Computed values

Ag(111) surface carrying 10.4 adsorbed iodine atoms per nm², with no termination before adsorption, reaction 1/2 I2(g) → I(surface), 0.86 nm² cell | RPBE//r²SCAN+rVV10 (remark: r2SCAN+rVV10 missed its lab check; a rebuilt layer, which a real surface needn't reach) | mean energy of reaction for building up this coverage from zero: -0.60 eV | average reaction energy from 7.0 per nm² to this coverage: -0.50 eV
non-crystalline Si₃N₄ with 4.3 surface NH₂ and 4.3 surface NH per square nanometer, reaction N-H* + SiH3Cl → N-SiH3* + HCl, 1.16 nm² cell | rev-vdW-DF2//r²SCAN+rVV10 (remark: not checked against measurements; its edge-sharing tetrahedra may be unusually reactive; one patch of a glass that a learned potential made; the adsorbed by-product has given its proton to another atom; the slab has a lower form) | energy change of reaction from isolated reactants to adsorbed products: -0.87 eV | by-product desorption energy: 1.05 eV
Cu(111) (one adatom), reaction Cu* + HCl(g) + NH3(g) → CuCl(NH3)(g) + 0.5 H2(g) at the added Cu atom (originally bonded to 3 Cu), 1.37 nm² cell | r²SCAN+rVV10 (remark: not checked against measurements) | overall reaction energy per atom removed: -0.59 eV
phosphosilicate glass (PSG) with P:Si = 1:8 (Si₃₂P₄O₇₄ model), reaction P=O + HF → P(F)-OH of one molecule with one P=O bond, at one 1.45 Å bond picked as typical, with the attacked P bonded to O at 1.45, O at 1.55, O at 1.55 and O at 1.59 Å, and the double bond's O to 1 P | rev-vdW-DF2 on r²SCAN+rVV10 geometries (remark: barely checked against measurements; the glass is a bond-switching model; probably about 0.2 eV too low, to judge by coupled cluster on molecules) | ΔE‡ (relative to the separated gas molecule and glass): 0.56 eV | transition-state energy above the molecule's lowest state beside the bond: 1.21 eV